{"compound": "monoclinic Y6GeTe3Se2", "space_group": "C2/m, #12", "method": "DFT (PBEsol)", "elastic Debye temperature [K]": 288.6}
{"compound": "tetragonal Co-Pt-Pd-Ni compound CoPtPdNi(100) surface", "space_group": "I-4m2, #119", "system": "film thickness 7.5 Å", "method": "DFT (PBEsol)", "mean distance to the nearest neighbour [Å]": 2.529, "distance between the film's outermost nuclei [Å]": 5.790, "shortest distance between two atoms [Å]": 2.498}